monoclinic RbTaO<sub>3</sub>, nitrogen substitutional on oxygen (N<sub>O</sub>) (site 2 of 4), x_N = 8.33%
functional: revPBE
total spin magnetic moment of the cell: 1 Bohr magnetons
largest local magnetic moment (spin contribution): 0.254 Bohr magnetons

trigonal SrInAl<sub>2</sub>Sb [P3m1, #156]
functional: PET-OMAD-S (machine-learned potential)
minimum optical phonon frequency ω<sub>min</sub> at the Γ point (imaginary modes negative): 33.92 cm⁻¹

monoclinic CuAg<sub>3</sub>In<sub>4</sub>S<sub>8</sub> [Pm, #6]
functional: LAK
remark: doubtful: it includes the strain energy of another functional's geometry
enthalpy of mixing ΔH<sub>mix</sub> from the Ama2 end members AgInS<sub>2</sub> and CuInS<sub>2</sub>: 12.03 meV/atom

MnP-type NiSi (100) surface [Pnma, #62], 7.7 Å thick film
functional: GGA-PBE
surface energy σ: 2.07 J m-2